Crystal, Space group, Theory, Remark, Top optical phonon [cm⁻¹]
RbTlSc2Te4, P-6m2, GAM, without LO-TO splitting, 213
Rh2NiAl4, R-3m, PET-OMat-S (machine-learned potential), without LO-TO splitting, 345
NaAlTe2, I-42d, PET-OMat-S (machine-learned potential), doubtful: it relaxed to a cell whose proportions differ from the given one's by over 8%; without LO-TO splitting, 317
SrZnSi2O6, R-3, DFT-PBEsol, without LO-TO splitting, 767